SevenNet-0 (machine-learned potential) run on AgCrSc₂ in P4/mmm finished: formation energy from the elements = -0.12 eV atom⁻¹
HSE06 run on SnPb₂SiSb₄ in I4̄ finished: formation energy from the elements = 0.19 eV atom⁻¹
PBEsol run on ZnMg₃Cu₄Au in Fmm2 finished: formation energy from the elements = -0.12 eV atom⁻¹
SevenNet-0+D3(BJ) (machine-learned potential) run on MgLi₂Cl₂Br₂ in Cmmm finished: formation energy from the elements = -1.90 eV atom⁻¹
r2SCAN+D3(BJ) run on InAlSe₃ in R3m finished: formation energy from the elements = -0.79 eV atom⁻¹
rMS-RPBEl run on Sn₄NbS₆Se₄ in P3m1 (remark: doubtful: it includes the strain energy of another functional's geometry) finished: formation energy from the elements = -0.36 eV atom⁻¹
PET-OMat-S+D3(BJ) (machine-learned potential) run on InLaCa₂S₄ in Imma, Imma-ordered, unlike-pair fraction 46% finished: formation energy from the elements = -1.86 eV atom⁻¹
PBEsol run on Ta2NbB6 in R-3m finished: formation energy from the elements = -0.74 eV atom⁻¹
HSE06 run on LiGeBiSe₃ in Cm finished: formation energy from the elements = -0.55 eV atom⁻¹
r2SCAN run on TaAuAgLiTe₄ in P222 finished: formation energy from the elements = -0.46 eV atom⁻¹
PBEsol run on Pd₆VNb in P6̄m2 finished: formation energy from the elements = -0.35 eV atom⁻¹
SCAN+rVV10 run on C₅₆H₆₂Ge₂ in P1̄ (remark: doubtful: it includes the strain energy of another functional's geometry) finished: formation energy from the elements = -0.06 eV atom⁻¹
PBEsol run on AgTa in P4/mmm finished: formation energy from the elements = 0.33 eV atom⁻¹
r2SCAN run on Ga₂Al₂In₃N₂As₅ in Cm finished: formation energy from the elements = -0.39 eV atom⁻¹
SevenNet-l3i5 (machine-learned potential) run on Ga₄S₃Se₂Te in Cm (remark: doubtful: it includes the strain energy of another functional's geometry) finished: formation energy from the elements = -0.44 eV atom⁻¹
mBEEF run on Sn₃Fe₃Co₂ in Pmmm (remark: doubtful: it includes the strain energy of another functional's geometry) finished: formation energy from the elements = 0.10 eV atom⁻¹